Calculated properties

Zn2InGa3 in C2/m by r2SCAN => energy width ΔE of the hyperbolic window 0.00 eV, interband ε2 averaged over 800–2500 nm 78
titanium cobalt arsenide TiCoAs in Pnma by r2SCAN => product of resistivity and electron mean free path along the least favourable axis 119 ×10⁻¹⁶ Ω m²
C14H11N3S2 in P-1 by r2SCAN+rVV10 => average QTAIM charge of C 0.19 e, average QTAIM charge of H 0.08 e, average QTAIM charge of N -1.29 e, average QTAIM charge of S 0.12 e
palladium indium selenide Pd4InSe8 in F-43m by r2SCAN => interband ε2 at 3 eV 11, interband ε2 at 5 eV 4.4